Computed values

P at a Σ = 13 (510)[001] symmetric tilt GB in body-centred cubic Mo (most stable interstitial site, one solute atom per 0.76 nm²) was studied in r2SCAN meta-GGA (remark: this method missed its lab check), where its dopant or impurity segregation energy, bulk Mo substitutional site as zero (negative if trapped) equals -2.47 eV.
An In atom (bonded to 6 O; to 5 O without the defect; 3.91 Å from the defect) at interstitial H (charge -1; as a hydroxyl; nearest metals Zn at 2.4 Å, Ga at 2.4 Å, Zn at 2.6 Å, Ga at 2.9 Å and Zn at 3.2 Å) in a-InGaZnO (In:Ga:Zn = 1:3:6) was studied in r2SCAN meta-GGA (remark: not checked against measurements; a learned potential made the glass; it may ionize in a larger cell; metals trap two of the electrons, and in HSE06 such forms are almost never as stable as charge +1; without the cell's charged background, about 0.2 eV higher per unit of positive charge; with the core hole its sign may differ), where its initial-state In 1s core-level binding energy shift relative to the In average in the defect-free film equals 0.04 eV and its initial-state In 1s core-level shift (CLS) from the same atom's binding energy in the pristine structure equals -0.08 eV.
Within r2SCAN meta-GGA, an O atom (bonded to 3 Ga; 3.14 Å from the defect) at an O vacancy (charge +2; the missing O was bonded to 3 Ga and 1 Zn; nearest metals Ga at 2.1 Å, Zn at 2.3 Å, Ga at 2.4 Å, Ga at 2.4 Å and Ga at 3.1 Å) in low-density a-InGaZnO$_{4}$ model with ρ = 5.53 g·cm⁻³ (remark: such values missed their lab check; a learned potential made the glass) is found to have a C_Q(¹⁷O) of 5.58 MHz and a quadrupole asymmetry parameter η of 0.12.
Within optB88-vdW//rev-vdW-DF2, the elementary step cyclo[C(CH$_{2}$CH$_{3}$)CH$_{2}$CH$_{2}$CH$_{2}$CH$_{2}$CH$_{2}$]* → cyclo[C(CH$_{2}$CH$_{3}$)CH$_{2}$CH$_{2}$CH$_{2}$CH$_{2}$CH]* + H* on the Ru(10$\bar{1}$5) surface (remark: the same calculation in rev-vdW-DF2 missed its lab check) is found to have an activation barrier relative to the adsorbed reactant of 0.24 eV.
Within r²SCAN+rVV10, the N$_{2}$O adsorption complex on OH-covered amorphous Al$_{2}$O$_{3}$, with 7.2 OH groups/nm² (coverage 0.90 per nm², intact) (remark: not checked against measurements; one small patch, and a learned potential made the glass; the surface is metastable, as it has a lower form) is found to have an adsorption energy E$_{ads}$ (negative = exothermic) of -0.49 eV.
Within B2GP-PLYP-D3(BJ)//ωB97X-D3(BJ), the reaction RhF$_{2}$(OH)(g) → RhF$_{2}$(g) + OH(g) (remark: not checked against measurements) is found to have a bond dissociation energy D_0 of 2.01 eV.
Sn substituting for Ga at an extrinsic stacking fault (ESF) on (111) in As1 Ga1 (F$\bar{4}$3m, No. 216) (charge +1, relative to its site in the bulk on the polar fault's lower-energy side) was studied in PBEsol on rescaled r²SCAN geometries (VASP) (remark: not checked against measurements; uncertain by about 0.005 eV from the potential step across the fault), where its relative energy of the site in a cubic-stacked layer 1.2 Å from the fault centre towards the anion-terminated face equals -0.011 eV and its site energy at 2.0 Å from the fault center toward the cation face (hexagonal stacking) equals -0.029 eV.
an isolated pair of neutral F atoms (lowest electronic state found, relative to the separate atoms) was studied in scalar-relativistic MP2 (remark: not checked against measurements), where its pair potential V(r) at r = 0.07 Å equals 10527.0 eV, its pair potential V(r) at r = 0.1 Å equals 6252.4 eV, its pair potential V(r) at r = 0.125 Å equals 4378.2 eV, its pair potential V(r) at r = 0.15 Å equals 3215.6 eV, its pair potential V(r) at r = 0.2 Å equals 1933.2 eV and its pair potential V(r) at r = 0.25 Å equals 1267.0 eV.